DFT results

1. BaCaC2O6 in P321, No. 150: r2SCAN net magnetization 0.00 Bohr magnetons per atom
2. pyrochlore In2Pt2O7: HSE06 net magnetization 0.00 Bohr magnetons per atom
3. AlFe6Ge in R-3m, No. 166: r2SCAN net magnetization 1.84 Bohr magnetons per atom
4. V7TiSr32N32 in P1, No. 1: r2SCAN (remark: the magnetic order is undecided) net magnetization 0.01 Bohr magnetons per atom
5. Zr3CTe in Cmcm, No. 63: r2SCAN+rVV10 net magnetization 0.00 Bohr magnetons per atom
6. NASICON-type CaTi4P6O24: HSE06 net magnetization 0.00 Bohr magnetons per atom
7. MoLu2O6 in C2/c, No. 15: r2SCAN net magnetization 0.00 Bohr magnetons per atom
8. Mg2In in P-62m: r2SCAN net magnetization 0.00 Bohr magnetons per atom
9. HfCoAs in Pnma: PBEsol net magnetization 0.00 Bohr magnetons per atom
10. HgK2O2 in I4/mmm, No. 139: r2SCAN+rVV10 net magnetization 0.00 Bohr magnetons per atom
11. CuAu-ordered Ga2AsP in P-4m2: r2SCAN+rVV10 net magnetization 0.00 Bohr magnetons per atom
12. Sc4SnTe3 in I4/mmm: r2SCAN+rVV10 net magnetization 0.00 Bohr magnetons per atom
13. Ta2Mn in I4/mmm: r2SCAN net magnetization 0.00 Bohr magnetons per atom
14. Hf6InN3 in P21/m, No. 11: PBEsol net magnetization 0.00 Bohr magnetons per atom
15. Cs3LaI6 in P42/m: r2SCAN net magnetization 0.00 Bohr magnetons per atom
16. PtKAs in P213, No. 198: r2SCAN net magnetization 0.00 Bohr magnetons per atom
17. AuFe3N in Pm-3m, No. 221: r2SCAN net magnetization 1.63 Bohr magnetons per atom
18. orthoferrite FeTmO3: HSE06 (remark: 4f moments left out) net magnetization 0.00 Bohr magnetons per atom
19. BaNi in R-3m: r2SCAN+rVV10 (remark: the magnetic order is undecided) net magnetization 0.00 Bohr magnetons per atom
20. Ba4GeSiS8 in Pmc21, No. 26: r2SCAN+rVV10 net magnetization 0.00 Bohr magnetons per atom
21. Mn3Ta in P3m1, No. 156: PBEsol net magnetization 0.00 Bohr magnetons per atom
22. Sm2Rh2Cu in Immm: r2SCAN+rVV10 (remark: 4f moments left out) net magnetization 0.00 Bohr magnetons per atom
23. In2ZnTeS3 in P3m1, No. 156: r2SCAN+rVV10 net magnetization 0.00 Bohr magnetons per atom
24. ZnTeF6 in R-3, No. 148: r2SCAN+rVV10 net magnetization 0.00 Bohr magnetons per atom